{"formula": "wurtzite GaN", "sg": "P63mc, no. 186", "case": "Cd atom occupying a Ga lattice site adjacent to a Fe atom occupying a Ga lattice site (Cd_Ga–Fe_Ga), charge 0, spin 2, about C1 symmetry, nucleus: Cd with 4 N at 2.16 to 2.24 Å, part of the defect, 3.2 Å from the atom with the most spin", "xc": "DD-PBE0 on HSE06 geometries", "remark": "the isotropic part lacks core polarization", "Fermi contact coupling constant of ¹¹¹Cd [MHz]": -37.7, "axial hyperfine parameter b of ¹¹¹Cd (defined by A∥ = a + 2b) [MHz]": 2.03}
{"formula": "alpha-quartz SiO2", "case": "Cd atom occupying a Si lattice site (Cd_Si), charge -1, spin 1/2, about C1 symmetry, nucleus: Cd with 4 O at 2.03 to 2.40 Å, part of the defect, 2.4 Å from the atom with the most spin", "xc": "DD-PBE0 on HSE06 geometries", "remark": "the isotropic part lacks core polarization", "Fermi contact coupling constant of ¹¹¹Cd [MHz]": 12.4, "axial hyperfine parameter b of ¹¹¹Cd (defined by A∥ = a + 2b) [MHz]": 0.83}
{"formula": "baddeleyite-type HfO2", "case": "Cd atom occupying a Hf lattice site (Cd_Hf), charge -1, spin 1/2, about C1 symmetry, nucleus: Cd with 7 O at 2.15 to 2.46 Å, part of the defect, 2.46 Å from the atom with the most spin", "xc": "r2SCAN on HSE06 geometries", "remark": "this charge is never the stable one; the isotropic part lacks core polarization", "Fermi contact coupling constant of ¹¹¹Cd [MHz]": 137, "axial hyperfine parameter b of ¹¹¹Cd (defined by A∥ = a + 2b) [MHz]": -13.9}